- amorphous Al2O3 layer on the SnO(001) substrate, Sn atom (bonded to 4 O at 2.07 to 2.15 Å and 1 Al at 2.66 Å; 2.0 Å into the SnO from the interface) in a stack: HSE06 on HSE06+D3(BJ) geometries (remark: one small model of the interface) ground-state IAO charge of Sn 1.15 e
- amorphous SiO2 on rutile SnO2(101), Sn atom (bonded to 5 O at 1.97 to 2.12 Å; 1.3 Å into the rutile SnO2 from the interface) in a stack: HSE06 (remark: one small model of the interface) ground-state IAO charge of Sn 1.82 e
- non-crystalline SiO2 layer over a non-crystalline InGaZnO4 underlayer, added Sn atom (bonded to 4 O at 1.92 to 1.98 Å; 2.4 Å into the amorphous InGaZnO4 from the interface) at Sn on Ga's site with added H (charge +2; 3.1 Å into the amorphous InGaZnO4 from the interface) in a stack: HSE06 (remark: one small model of the interface) ground-state IAO charge of Sn 1.74 e